{"formula": "SrZnAl3", "sg": "I4mm", "xc": "linear response in PBEsol", "electron-phonon interaction constant λ": 0.26}
{"formula": "Cr3Si", "sg": "Pm-3n, #223", "xc": "linear response in PBEsol", "electron-phonon interaction constant λ": 0.34}
{"formula": "γ-AlTi", "sg": "P4/mmm, #123", "xc": "linear response in PBEsol", "electron-phonon interaction constant λ": 0.42}